PBEsol run on Ti₂WHfO₈ (#6) finished: electronic density of states near the Fermi level (within about 0.4 eV) = 0.141 states/eV per atom
WC run on ordered Zr₀.₅Ti₀.₅VSi₄ (#21) finished: electronic density of states near the Fermi level (within about 0.4 eV) = 0.345 states/eV per atom
r2SCAN run on Al₂Au₂Th (#67), Cu substitutional on Au (Cu_Au) (5-fold site), substituted fraction x = 1/12 finished: electronic density of states near the Fermi level (within about 0.4 eV) = 0.377 states/eV per atom
PBE run on In₂FeS₄ (#141) finished: electronic density of states near the Fermi level (within about 0.4 eV) = 0.373 states/eV per atom, spin polarization around the Fermi energy = -96.84 %, largest single-site spin moment (m_max) = 3.258 μ_B
WC run on Ni₃Ti₅Si₈ (#6) finished: electronic density of states near the Fermi level (within about 0.4 eV) = 0.495 states/eV per atom
PBEsol run on Ir3Pt (Pmmn), Au substituting for Pt, 25% Au finished: electronic density of states near the Fermi level (within about 0.4 eV) = 1.085 states/eV per atom
PBEsol run on ZnMn (#221) finished: electronic density of states near the Fermi level (within about 0.4 eV) = 0.584 states/eV per atom, spin polarization around the Fermi energy = -41.90 %, largest single-site spin moment (m_max) = 2.767 μ_B [experiment: Mn0.50Zn0.50 (alloy, β1, CsCl type, Pm-3m): ordered moment = 3.4 μB (for Mn, canted, total Mn moment, neutron diffraction)]
r2SCAN+rVV10 run on Au3Cu5Sn8 (P2/m) finished: electronic density of states near the Fermi level (within about 0.4 eV) = 0.329 states/eV per atom
PBE run on MoHfN₂ (#187), C substitutional on N (C_N), doped with 5.56% carbon finished: electronic density of states near the Fermi level (within about 0.4 eV) = 0.557 states/eV per atom
PBE+D3(BJ) run on PtMo₂TiS₈ (#156), neutral S antisite on the Mo site (S_Mo) (site 1 of 2), simulation box of 36 atoms finished: electronic density of states near the Fermi level (within about 0.4 eV) = 0.408 states/eV per atom
WC run on Cr3Si-type AlMo₃, neutral H in an interstitial position (Hᵢ), simulation box of 32 atoms finished: electronic density of states near the Fermi level (within about 0.4 eV) = 0.455 states/eV per atom
rSCAN run on ordered In₀.₅Al₀.₅P₀.₅Sb₀.₅ (#160), neutral Al antisite on the Sb site (Al_Sb), simulation box of 28 atoms finished: electronic density of states near the Fermi level (within about 0.4 eV) = 0.295 states/eV per atom
PBE run on AgAu3 (Pm-3m) finished: electronic density of states near the Fermi level (within about 0.4 eV) = 0.278 states/eV per atom, Hill shear modulus = 19.04 GPa, Young's modulus (Voigt–Reuss–Hill average) = 54.09 GPa, mixing energy relative to Ag and Au in the Fm-3m structure = -44.19 meV atom⁻¹
PBE run on TaSiC₂ (#186), As substitutional on C (As_C) (next to 3 Si and 1 Ta), substituted fraction x = 1/16 finished: electronic density of states near the Fermi level (within about 0.4 eV) = 0.344 states/eV per atom
PBE run on Ta2VNb3C6 (C2/m) finished: electronic density of states near the Fermi level (within about 0.4 eV) = 0.384 states/eV per atom, formation energy referenced to the C2/m phases of TaNbC₂ and VNbC₂ = 5.509 meV atom⁻¹
LDA run on cubic Laves phase Al₂Sc, neutral Al antisite on the Sc site (Al_Sc), simulation box of 24 atoms finished: electronic density of states near the Fermi level (within about 0.4 eV) = 0.528 states/eV per atom